With MACE-MPA-0+D3(BJ) (machine-learned potential), we obtain for a neutral Ga vacancy in InGaS2 in R3m (28-atom cell, from the pure elements) an E_form of 2.27 eV.
With DFT-PBE, we obtain for the (010) surface plane of Co1 H6 V1 Zr2 in Amm2 (film 7.2 angstroms in thickness) a mean density of states in a window of roughly ±0.2 eV centred on E_F of 0.484 states/eV per atom, a spin polarization near E_F of -2.20 % and a maximum site-projected spin moment of 1.113 μ_B.
With revPBE, we obtain for P1 Sn1 Sr1 in P4/nmm a mean density of states in a window of roughly ±0.2 eV centred on E_F of 0.259 states/eV per atom.
Calculations on the (0001) surface plane of alpha-diiron trioxide in R-3c (film 8.8 angstroms in thickness) with DFT (r2SCAN) yield a surface energy per unit area of 1.88 J/m^2. Experimentally, Fe2O3 (R-3c) has a mean surface energy of 1.357 J/m².
Calculations on a neutral Al monovacancy (V_Al) (site 5 of 5) in Al5 Ga1 N6 in Cm (36-atom simulation cell) with PBE+D3(BJ) yield a calculated largest gap near E_F of 2.945 eV and a calculated HOMO-LUMO gap of 0.346 eV.
With DFT (LDA), we obtain for cubic barium metastannate a G_H of 104.2 GPa, a VRH Young's modulus of 259.0 GPa, a second-order elastic constant C11 of 314.1 GPa, a second-order elastic constant C12 of 94.23 GPa, a second-order elastic constant C44 of 100.6 GPa and a ν_VRH of 0.242. Experimentally, it has a shear modulus of 99.9 GPa (cubic, ceramic), a Young's modulus of 244 GPa (cubic, ceramic, 298 K, about 95% dense) and a Poisson's ratio of 0.22 (ceramic, 298 K, 95% dense, derived from measured E and G).
With CHGNet 0.3.0 (machine-learned potential), we obtain for the (0001) surface plane of hexagonal GdH3O3 (film 3.6 angstroms in thickness) a surface energy per unit area of 0.13 J/m^2.
Calculations on Fe2TaVO8 in Amm2 with DFT (r2SCAN) yield a ΔH_f of -2.24 eV/atom.
With DFT-PBEsol, we obtain for Ga substituting for Zn (12-fold site) in SrZn13 in Fm-3c (1 in 26) a mean density of states in a window of roughly ±0.4 eV centred on E_F of 0.196 states/eV per atom.
With DFT-PBE, we obtain for the (100) surface plane of Au4 Lu1 Zr1 in C2/m (film 13.3 angstroms in thickness) an E_vac − E_F of 4.84 eV.
Calculations on a free-standing 2D crystal of Hf1 Se8 Sn3 in P-3m1 (N = 3 layers) with DFT-PBEsol yield an E_vac − E_VBM of 5.98 eV.
With DFT (r2SCAN), we obtain for a (110) film of Ge2N2O (about 9 Å thick, with Sb for the outermost N) an E_vac − E_VBM of 5.04 eV.
With CHGNet 0.3.0+D3(BJ) (machine-learned potential), we obtain for the (11-20) surface plane of ordered Mg0.5Zn0.5O in R-3m (film 6.1 angstroms in thickness) a surface energy per unit area of 1.89 J/m^2.
Calculations on a free-standing 2D crystal of Ge1 Mg1 O6 Si2 in R3 (N = 2 layers) with rev-vdW-DF2 (remark: doubtful) yield an electron affinity of 1.52 eV.
Calculations on fluorite-type cobalt disilicide with DFT (LDA) yield a mean density of states in a window of roughly ±0.4 eV centred on E_F of 0.352 states/eV per atom.
With DFT-PBEsol, we obtain for the (001) surface plane of Pt2Mo-type VNi2 (film 7.5 angstroms in thickness) an E_vac − E_F of 5.01 eV.